Computed values

r2SCAN predicts that VNi4Pt3 (space group #139) has a μ_0M_s of 0.034 T and a spin polarization at the Fermi level of -36 %. r2SCAN gives Sr2Cu4Zn3Ga (space group #115) a mean Bader effective charge Q_B of Sr of 1.38 e, a mean Bader effective charge Q_B of Cu of -0.50 e, a mean Bader effective charge Q_B of Zn of -0.18 e and a mean Bader effective charge Q_B of Ga of -0.20 e. r2SCAN predicts that Y2GeAs (space group #63) has an E_form of -1.4 eV/atom. r2SCAN gives MnInCrS4 (space group #74) a total magnetic moment per atom of 0.0 μ_B/atom. HSE06 gives SrLaAuTe2S (space group #63) a theoretical lowest direct bandgap of 1.43 eV, a theoretical E_g^SOC of 1.29 eV and a theoretical lowest direct energy gap with spin–orbit effects of 1.29 eV. r2SCAN predicts that SrLaGa3 (space group Cmcm) has a real relative permittivity (n² − k²) at 633 nm of 3.9 and an ε_2 at 633 nm of 19. r2SCAN predicts that PdBe12 (space group #139) has an imaginary dielectric function ε_2 (interband only) at 3 eV of 23 and an imaginary dielectric function ε_2 (interband only) at 5 eV of 8.7. r2SCAN predicts that ordered Ba0.5Sr0.5Ga2 (space group #71) has an elastic stiffness C11 of 101 GPa, an elastic stiffness C12 of 27.0 GPa, an elastic stiffness C13 of 17.4 GPa, an elastic stiffness C22 of 105 GPa, an elastic stiffness C23 of 16.0 GPa and an elastic stiffness C33 of 78.8 GPa. HSE06 predicts that RbAgOsBr6 (space group #5) has a theoretical band gap E_g of 1.4 eV. r2SCAN gives V12GaAs3 (space group Pmmm) a mean Bader effective charge Q_B of V of 0.47 e, a mean Bader effective charge Q_B of Ga of -1.13 e and a mean Bader effective charge Q_B of As of -1.49 e. HSE06 predicts that RbCdVCl6 (space group #5) has a maximum absolute site-projected moment within V spheres of 1.75 Bohr magnetons. r²SCAN+U+rVV10 shifted to the HSE06 gap gives CsFeH3CP2O10 (space group #14) a long-wavelength refractive index of 1.63, an ε_∞ of 2.65, a 589 nm refractive index of 1.65, a birefringence Δn at long wavelengths of 0.082, a birefringence Δn at 589 nm of 0.088 and an Abbe number of 34.